Computed values

Within DFT (PBEsol), UFeS3 (Cmcm) (+2.4% uniaxial strain along [001]) is found to have an a-axis lattice constant of 3.614 angstrom, a cell parameter along the b axis of 10.17 angstrom, a c lattice constant of 8.636 angstrom, a mass density of 8.160 g/cm3, a mean nearest-neighbour distance of 2.376 angstrom and a minimum first-shell coordination distance d_min of Fe of 2.284 angstrom.